DFT results

| Formula | Method | Remark | Result |
|---|---|---|---|
| gas-phase abstraction reaction of H atoms with ScCl<sub>3</sub> to give ScCl<sub>2</sub> and HCl | ωB97M-V//ωB97X-D3(BJ) | this method missed its lab check on activation energies; the saddle lies below the separated products | ΔH‡(298 K) relative to separated reactants on the doublet surface 5.8 kJ/mol |
| gas-phase reaction Te(NEt2)2 + NH3 → Te(NH2)(NEt2) + HNEt2 | ωB97M-V//PBE0-D3(BJ) | not checked against measurements; the barrier from the reactants' complex may be much higher | ΔH^‡ at 298 K for one step, referenced to isolated reactants 76.9 kJ/mol; G<sub>TS</sub> − ΣG(separated reactants) at 298 K and 1 bar, one step 123 kJ/mol; G<sub>TS</sub> − ΣG(separated reactants) at 500 K and 1 bar, one step 155 kJ/mol; G<sub>TS</sub> − ΣG(separated reactants) at 700 K and 1 bar, one step 186 kJ/mol |